First-principles data

Task: estimate the r²SCAN result for ZrTiAu in I4mm (in the unit cell of ZrTiPd).
Answer: average band velocity magnitude at EF 3.601 10⁵ m/s, orientationally averaged unscreened plasma frequency 3.472 eV, in-plane Drude plasma frequency 3.669 eV, Drude plasma energy ħω_p along the c axis 3.040 eV, orientationally averaged ρλ figure of merit 19.72 10⁻¹⁶ Ω m² and in-plane ρ0 × λ (⊥ c) 18.04 10⁻¹⁶ Ω m²

Q: What does r²SCAN give for Ba2CoGa in R3m (uniaxially strained by +1% along [11-20], zero transverse strain) (remark: doubtful)?
A: The average band velocity magnitude at EF is 1.924 10⁵ m/s.

Task: estimate the r²SCAN result for W2RuNi in Pmm2 (+2% uniaxial strain along [001], other dimensions held).
Answer: average band velocity magnitude at EF 3.490 10⁵ m/s, E_strained − E_unstrained 7.475 meV atom⁻¹ and σ_uniaxial (tensile > 0) 8.441 GPa

Task: estimate the LAK result for L1₂-ordered Pt3Ag (under uniaxial strain of -0.8% in the [001] direction).
Answer: average band velocity magnitude at EF 4.082 10⁵ m/s, E_strained − E_unstrained 0.235 meV atom⁻¹ and σ_uniaxial (tensile > 0) -0.617 GPa

Task: estimate the LDA result for α-NiS in P63/mmc (remark: doubtful).
Answer: average band velocity magnitude at EF 3.625 10⁵ m/s

Task: estimate the optB88-vdW result for Mg2ZrIn in P4/mmm (remark: doubtful).
Answer: average band velocity magnitude at EF 4.300 10⁵ m/s

Q: What does r²SCAN give for Sc2RuPd in P4/mmm (in the unit cell of Sc2RuNi) (remark: doubtful)?
A: The average band velocity magnitude at EF is 5.385 10⁵ m/s.

Task: estimate the r²SCAN result for Al2PSb in R-3m (remark: doubtful).
Answer: average band velocity magnitude at EF 9.237 10⁵ m/s

Task: estimate the GGA-PBEsol result for Sc2AuIn in P4/mmm (at 0.5 GPa) (remark: doubtful).
Answer: average band velocity magnitude at EF 3.186 10⁵ m/s

Task: estimate the SCAN result for YAu2In in Fm-3m (in the unit cell of ZrAu2In) (remark: doubtful).
Answer: average band velocity magnitude at EF 9.139 10⁵ m/s

Q: What does optPBE-vdW give for Ag2In in Immm (remark: doubtful)?
A: The average band velocity magnitude at EF is 11.58 10⁵ m/s.

Task: estimate the LDA result for Ba3Ca in P4/mmm (remark: doubtful).
Answer: average band velocity magnitude at EF 2.342 10⁵ m/s

Task: estimate the r2SCAN+rVV10+SOC result for AgAuSn2 in P4/mmm (in the unit cell of AgInSn2) (remark: doubtful).
Answer: average band velocity magnitude at EF 8.117 10⁵ m/s

Task: estimate the r²SCAN result for Au2AgZn in Pm (remark: doubtful).
Answer: average band velocity magnitude at EF 10.67 10⁵ m/s

Q: What does r²SCAN give for LaInSiSn in Pmmm (in the unit cell of LaInGaSn) (remark: doubtful)?
A: The average band velocity magnitude at EF is 7.390 10⁵ m/s.

Task: estimate the vdW-DF-cx result for AuCu in Pm-3m (remark: doubtful).
Answer: average band velocity magnitude at EF 11.10 10⁵ m/s

Task: estimate the GGA-PBEsol result for Ni2CuGa in P4/mmm (+2.25% shear deformation between [110] and [001]) (remark: doubtful).
Answer: average band velocity magnitude at EF 3.804 10⁵ m/s

Q: What does vdW-DF-cx give for AgCu in Pm-3m (remark: doubtful)?
A: The average band velocity magnitude at EF is 10.71 10⁵ m/s.

Q: What does r²SCAN give for MgZr3 in I4/mmm (remark: doubtful)?
A: The average band velocity magnitude at EF is 2.450 10⁵ m/s.

Task: estimate the HSE result for LaPt3 in Pm-3m (remark: doubtful).
Answer: average band velocity magnitude at EF 5.015 10⁵ m/s

Task: estimate the TM result for NbGa in Cmcm (under biaxial strain of -1.5% in the (010) plane).
Answer: average band velocity magnitude at EF 4.702 10⁵ m/s, E_strained − E_unstrained 9.477 meV atom⁻¹ and mean in-plane stress (negative in compression) -5.953 GPa

Task: estimate the WC result for Pd2CuIn in P4/mmm (in the unit cell of Ag2CuIn) (remark: doubtful).
Answer: average band velocity magnitude at EF 4.448 10⁵ m/s

Q: What does r²SCAN give for La2CoSn in R3m?
A: The average band velocity magnitude at EF is 2.359 10⁵ m/s.

Task: estimate the WC result for BaSr2Cu in P4mm (remark: doubtful).
Answer: average band velocity magnitude at EF 2.649 10⁵ m/s